Simulation summary

Compound	Space group	Case	Functional	Remark	Result	lab value
Nb2Ti6Si7Ge	Pmmm	at 6 GPa	optB88-vdW	-	volume 14.8 Å³ per atom	-
trigonal WMoS₃Se	P3m1	-2% biaxial strain in the (0001) plane	GFN1-xTB (tight binding)	doubtful	mean electron effective mass 1.42 electron masses	-
monoclinic SnGe₄Si₇	Cm	-	r²SCAN	-	shear modulus (Hill average) 58.49 GPa; Young's modulus (Hill average) 141.7 GPa; Poisson's ratio (Hill average) 0.211; Vickers hardness (empirical estimate) 8.832 GPa; longitudinal speed of sound in a polycrystal 6.476 km/s	-
InGaAlSb3	P3m1	-	r²SCAN	-	formation energy -0.22 eV per atom	-
Mo₃S₄Se₂	-	sheet	LDA	doubtful	ionization potential 5.73 eV	-
BaPbTi2O6	Pmm2	+2% uniaxial strain along [001]	r²SCAN	doubtful	mean electron effective mass 0.75 electron masses	-
orthorhombic Co₃CAs	Cmcm	-	GGA-PBE	-	net magnetic moment 0.00 μB per atom	-
Hf2ZrTiN4	Cmmm	+3.6% shear strain between [001] and [010]	WC	-	density of states within about 0.2 eV of the Fermi level 0.356 states/eV per atom	-
rhombohedral sodium yttrium iron oxide (NaY₂FeO₆)	R3̄	+3% uniaxial strain along [0001]	PET-OMat-S (machine-learned potential)	-	energy relative to the unstrained cell 4.169 meV/atom; uniaxial stress, positive in tension 3.522 GPa	-
rhombohedral GaB₄N₃P₂	R3m	+3% biaxial strain in the (0001) plane, other dimensions held	GGA-PBEsol	-	energy relative to the unstrained cell 24.09 meV/atom; mean in-plane stress, positive in tension 13.22 GPa	-
BaSrO2	R-3m	-	rigid-ion Morse (force field)	-	volume 18.8 Å³ per atom	-
orthorhombic platinum palladium silicide (PtPdSi₂)	Pmn2₁	-	LDA	-	density of states within about 0.2 eV of the Fermi level 0.254 states/eV per atom	-
Hf2TiNbN4	Pmmm	-	GGA-PBEsol	-	lattice constant a 3.106 Å; lattice constant b 4.405 Å; lattice constant c 6.250 Å; density 10.75 g/cm³; mean distance to the nearest neighbour 2.183 Å; shortest distance from N to its first shell of neighbours 2.154 Å	-
tetragonal tungsten triselenide	P4/ncc	-3% biaxial strain in the (001) plane, other dimensions held	PBE+D3(BJ)	doubtful: the gap is so narrow that the bands may be crossed or inverted	calculated smallest direct gap 0.198 eV	-
SiGe3	P-6m2	+2% uniaxial strain along [1-100]	Tersoff (force field)	-	volume 22.2 Å³ per atom	-
trigonal TaSi₅C₆	P3m1	-	GFN1-xTB (tight binding)	doubtful: the cell is unstable against strain in DFT	elastic constant C44 75.27 GPa	-
orthorhombic lithium orthoantimonate	Pmn2₁	-	LDA	doubtful: it includes the strain energy of another functional's geometry	formation energy -2.05 eV per atom	-
tetragonal hafnium tungsten oxide (HfWO₅)	I4mm	-	r²SCAN+rVV10	doubtful	hole mass (harmonic mean over directions) 1.577 m_e	-
tetragonal intermetallic Ti₃MoRuCo	P4mm	-	r²SCAN	-	net magnetic moment 0.08 μB per atom	-
cubic intermetallic RhRuZn₂	Fm3̄m	-	MACE-MPA-0 (machine-learned potential)	-	shear modulus (Hill average) 71.33 GPa; Young's modulus (Hill average) 184.6 GPa; elastic constant C11 207.1 GPa; elastic constant C12 120.7 GPa; elastic constant C44 99.84 GPa; Poisson's ratio (Hill average) 0.294	-
tetragonal VSiO₄	I4₁md	-	GGA-PBEsol	-	lowest optical phonon at the zone centre (negative if imaginary) 194.5 cm⁻¹	-
rhombohedral yttrium lutetium scandium oxide (Y₂LuScO₆)	R3	R3 order with 23% unlike pairs	GGA-PBEsol	doubtful: it includes the strain energy of another functional's geometry	energy relative to the R3 order with 100% unlike pairs 14.13 meV/atom	-
trigonal intermetallic CaMg₂Bi₂	P3̄m1	-1.5% uniaxial strain along [0001]	r²SCAN	-	lowest optical phonon at the zone centre (negative if imaginary) 59.50 cm⁻¹	-
NaCl-type sodium bromide	-	-1.2% biaxial strain in the (001) plane	GW (G0W0 from LDA)	-	calculated band gap 6.52 eV	unstrained NaBr (Fm-3m): band gap = 7.7 eV (single crystal)